Calculations on intermetallic TiNb₂Mn₃ [P4/mmm] (+1% uniaxial strain along [100]) with SevenNet-l3i5 (machine-learned potential) yield a frequency of the lowest Γ-point optical mode (negative values denote imaginary frequencies) of 79.93 1/cm.
Calculations on Ta₂Nb₂AsN₃ [Pmm2] with PET-OMat-S (machine-learned potential) yield a frequency of the lowest Γ-point optical mode (negative values denote imaginary frequencies) of 90.89 1/cm.